We ran DFT-HSE06 on interstitially incorporated Fe close to where the SiO₂ film meets the Si(001) substrate in model 2 (1.5 Å into the Si from interface 1, bonded to 4 O at charge +2, bonded to 6 Si at charge -2) (remark: one site in one model; the defect moves or rebonds away from this site; its depth differs with its charge; this method missed its lab check) and found that its isotropic Fe-57 hyperfine coupling of the atom with the most spin (charge state +2) is -25.5 MHz.